a mean-field microkinetic model on r2SCAN+rVV10//rev-vdW-DF2 (worse than guessing on published processes) gives thermal NiSi ALD on the Ni/Si-terminated (111) face of NiSi with (η⁵-C5H5)Ni(NO) in the first half-cycle and Si2H6 in the second (doses: 10 Pa for 2 s then 100 Pa for 10 s, with 5 s purges) (remark: this model missed its lab check; the model has no sink for the precursor's carbon, so any that stays limits growth; saturation is unsure, as dense layers rebuild the surface; no growth of NiSi, with solid Si3N4 favoured; that may be false, as this functional puts deposition too far uphill; not yet steady) a net Ni atom uptake per ALD cycle at 300 °C of 0.011 atoms/nm² and a net Si atom uptake per ALD cycle at 300 °C of 0.023 atoms/nm².
r2SCAN+rVV10 gives Lu/Nb co-substituted Pca2₁ ZrO2 (Lu on 6.25% of cation sites, Nb on 6.25% of cation sites) (stress-free, single Zr28Lu2Nb2O64 special quasirandom structure, collective polarization reversal through the Pbcm intermediate with oxygen crossing the cation planes) a mean anion travel with respect to the cation sublattice of 0.697 angstrom and a path-averaged Z* per anion of -2.02 e.
LAK on r2SCAN geometries gives a Zn atom (neighbours O at 1.93, 1.99, 2.00 and 2.24 Å; H at 1.70 Å; nearest metal Zn at 2.78 Å; 1.7 Å from the defect) at interstitial H (charge 0; as H on metal; nearest metals Zn at 1.7 Å, Zn at 1.7 Å, Zn at 2.6 Å, Zn at 3.3 Å and Ga at 3.4 Å) in In-Ga-Zn oxide (amorphous, 1:3:6 metal atomic ratio) (remark: a learned potential made the glass; the structure isn't a minimum in HSE06; this form is never the stable one in HSE06) a s-projected atomic spin population (PAW sphere) of -0.013 electrons, an atomic p spin population (PAW sphere) of -0.010 electrons and a spin-up minus spin-down d occupation in the atom's PAW sphere of 0.084 electrons.
r2SCAN-D4//ωB97X-D3(BJ) predicts that the gas-phase reaction MoOCl4 + Si(OH)(OSiH3)3 → Mo(OSi(OSiH3)3)(OH)Cl4 (second reactant: a molecular model of a lone silanol; surface modeled: silica) (remark: not checked against measurements) has a ΔH_r(T = 298 K) of 2.8 kJ mol⁻¹.